DFT results

- adsorbed silicon atom on the Rh/Si-terminated (100) facet of RhSi in the B20 structure, lowest-energy termination, no surface reconstruction: r2SCAN + transition-state theory with r2SCAN vibrations (remark: this method missed its lab check on pure metals' adatoms) log₁₀ D_defect (cm²/s, 300 °C, faster of two orthogonal surface axes) -6.3, log10 of the surface mass-transport diffusivity δD (cm³/s) at 100 °C along the faster of two perpendicular surface axes of the stoichiometric crystal -31.3, log10 of the surface mass-transport diffusivity δD (cm³/s) at 300 °C along the faster of two perpendicular surface axes of the stoichiometric crystal -23.5, log10 of the surface mass-transport diffusivity δD (cm³/s) at 400 °C along the faster of two perpendicular surface axes of the stoichiometric crystal -21.3